With r2SCAN+SOC, we obtain for a neutral Ti vacancy (site 1 of 2) in Ti4C2PSe [P-6m2] (calculated in a cell of 32 atoms) a mean density of states in a window of roughly ±0.4 eV centred on E_F of 0.414 states/eV per atom.
With r2SCAN+rVV10, we obtain for BaCu3O4 [Cmmm] a largest on-site spin moment of 0.568 μ_B.
With PBEsol+DMFT, we obtain for neutral antisite Al on the B sublattice (3-fold site) in Mn3AlB4 [Pmmm] (calculated in a cell of 32 atoms) a maximum long-time d-shell magnetic moment in the paramagnetic phase of 1.122 μ_B and a highest instantaneous on-site magnetic moment of the d electrons of 2.117 μ_B.
Calculations on BaGdO2 [C2/m] with PBEsol yield a mean density of states in a window of roughly ±0.4 eV centred on E_F of 0.464 states/eV per atom, a spin polarisation near the Fermi level of -44.28 % and a largest on-site spin moment of 6.732 μ_B.
With PBEsol, we obtain for SrMgPd2 [R-3m] a mean density of states in a window of roughly ±0.2 eV centred on E_F of 0.406 states/eV per atom, a mean magnitude of the group velocity on the Fermi surface of 5.955 10⁵ m/s, a G_Hill of 25.92 GPa, an E_Hill of 65.85 GPa, an elastic stiffness c11 of 103.0 GPa and an elastic stiffness c12 of 37.63 GPa.
Calculations on the (11-20) surface of MnRh3Ga2 [P-3m1] (6.3 Å film) with r2SCAN (remark: doubtful: it includes the strain energy of another functional's geometry) yield a specific surface energy of 1.82 J m⁻².
With r2SCAN, we obtain for a neutral La vacancy (14-fold site) in Mg3La4Zn [P4/mmm] (calculated in a cell of 32 atoms) a mean density of states in a window of roughly ±0.4 eV centred on E_F of 1.002 states/eV per atom.
Calculations on a sheet of CoTeI [P21/m] (2 layers) with r2SCAN+rVV10 yield an ionization energy of 5.10 eV.
Calculations on a neutral Y vacancy in YHfNi2Al4 [Amm2] (pure-element reservoirs, 32-atom supercell) with r2SCAN+rVV10 yield a formation energy E_f of 3.61 eV.
Calculations on the (101) face of TaMn5Al4 [P4/mmm] (11.7 Å slab) with PBEsol yield a mean density of states in a window of roughly ±0.2 eV centred on E_F of 0.862 states/eV per atom, a spin polarisation near the Fermi level of -61.32 % and a largest on-site spin moment of 3.600 μ_B.
With r2SCAN+rVV10, we obtain for Cr replacing Pt in HfZrPtSe6 [Cm] (doped with 16.7% chromium) (remark: doubtful: the moment doesn't fit the electron count, so bands are partly filled on this k-mesh) a total magnetic moment per cell of 2.922 μ_B and a largest on-site spin moment of 2.936 μ_B.
With r2SCAN, we obtain for diiron silicide (Fe2Si) [P-62m] a volume of 11.5 Å³/atom.
Calculations on a neutral Ag vacancy (site 1 of 5) in Ag12CuIn3 [P4/mmm] (pure-element reservoirs, 32-atom supercell) with PBEsol yield a formation energy E_f of 0.82 eV.
With PBEsol, we obtain for Fe replacing Ru (site 1 of 4) in Ru7CoAl8 [Cmmm] (1/14 substitution) (remark: doubtful) a total magnetic moment per cell of 2.099 μ_B.
With r2SCAN, we obtain for YZnPO [C2/m] a volume of 16.4 Å³/atom.
With HSEsol, we obtain for the (100) face of MgZn4Se5 [I-4] (9.0 Å slab) an ionization energy of 6.34 eV.
With r2SCAN+D4, we obtain for CdAlSbSe [R3m] a ΔE_f of -0.53 eV/atom.
With LDA, we obtain for As replacing Ge (site 1 of 3) in SiGe [P-6m2] (1/24 substitution) (remark: doubtful) a total magnetic moment per cell of 0.348 μ_B and a largest on-site spin moment of 0.029 μ_B.
With PBEsol, we obtain for the (110) face of HfMnAu4 [P4/mmm] (9.8 Å slab) a mean nearest-neighbour (NN) spacing of 2.786 angstrom, a slab thickness between the outermost nuclei of 7.431 angstrom and a minimum nearest-neighbour distance of 2.742 angstrom.
With PET-OMat-S (machine-learned potential), we obtain for Sc4MgCdS8 [F-43m] a ΔE_f of -1.68 eV/atom.
Calculations on a (010)-cut slab of Co2Ni3As2 (~11 Å thick, indexed on the ordered crystal's axes, outermost Co replaced by Mn) with HSE06 (remark: doubtful: the cells may be in different spin or electronic states, so their differences needn't come from the stated change) yield a mean density of states in a window of roughly ±0.2 eV centred on E_F of 0.235 states/eV per atom.
With N12, we obtain for neutral antisite Ca on the Ag sublattice in Ca3Ag2Zn7 [C2/m] (pure-element reservoirs, 36-atom supercell) (remark: doubtful: it includes the strain energy of another functional's geometry) a formation energy E_f of 0.79 eV.
Calculations on Fe2Au4Pd3 [C2/m] with HSE03 yield a magnetic moment per atom of 0.83 μ_B/atom.
Calculations on Hf replacing Pd in kotulskite (palladium monotelluride) [P63/mmc] (1/16 substitution) with r2SCAN+SOC yield a substitution energy of -0.84 eV.